* Yb4Bi3O12 (space group P1): DFT (r2SCAN) occupation n_6p per Bi atom 1.2, occupied Bi 6p band centre relative to the VBM -4.60 eV, occupation n_2p per O atom 4.9, occupied O 2p band centre relative to the VBM -2.96 eV